Calculated properties

compound; system; functional; remark; transition level below conduction band (0/-2) [eV]; transition level below conduction band (0/-1) [eV]; transition level below conduction band (-1/-2) [eV]
an interstitial O2 molecule in amorphous InGaZnO4 of low density (5.24 g/cm³); at a site beside a void where it rests at charge 0 as a triplet O2 molecule, with O bonded to no metal, and O bonded to no metal; HSE06; "a learned potential made the glass; not checked against measurements, and a related check on crystals missed; one site in one model"; 0.10; 0.01; 0.18